Computed values

When FeAs₃O₇ (C222₁) is calculated with r2SCAN (remark: not the ground state; doubtful: it relaxed to a cell whose proportions differ from the given one's by over 8%), the volume is 12 Å3/atom.

When PdZnIn₄ (P4/mmm) is calculated with LDA+SOC, the calculated E_gap is 0.0 eV.

We ran r2SCAN on BaSr3O3 (Ima2) (remark: doubtful) and found that its effective mass of electrons is 0.37 m_0.

When HfTiGe (P4/nmm) (+1% equibiaxial strain in (110)) is calculated with PBEsol, the volume is 17 Å3/atom.

When MoTlOCl₄ (C2) is calculated with rev-vdW-DF2, the heat of formation is -1.3 eV per atom.

When ordered HfTe₀.₂₅Se₀.₇₅ (Cc) (Cc-type order, 50% pairs of dissimilar atoms) is calculated with PBEsol, the heat of formation is -1.1 eV per atom.

We ran PET-OMat-S (machine-learned potential) on MgY₂Ag (P4mm) and found that its heat of formation is -0.2 eV per atom.

We ran optPBE-vdW on hexagonal zinc sulfide (starting from the wurtzite structure) and found that its total-energy difference E − E_P3m1 is 4.02 meV atom⁻¹.

We ran r2SCAN on TaCu₅ (Cmmm) and found that its electronic density of states near the Fermi level (within about 0.2 eV) is 0.547 states/eV per atom, its arithmetic mean of the Voigt and Reuss shear moduli is 47.76 GPa, its VRH Young's modulus is 131.2 GPa, its Poisson's ratio (Hill) is 0.373, its longitudinal wave velocity of the polycrystalline aggregate is 4.662 km s⁻¹ and its transverse elastic wave velocity in the polycrystal is 2.098 km s⁻¹.

When BeMg₃S₂Se₂ (R3m) (-2.25% (10-10) biaxial strain, out-of-plane dimension fixed) is calculated with M05, the calculated E_gap is 5.0 eV.

When Zn8SeTe7 (Pmm2) (+3.6% shear strain between [100] and [001]) is calculated with GLLB-SC, the calculated E_gap is 1.6 eV.

We ran LDA on HfSnSe2Te2 (Pm) and found that its electronic density of states near the Fermi level (within about 0.4 eV) is 0.349 states/eV per atom.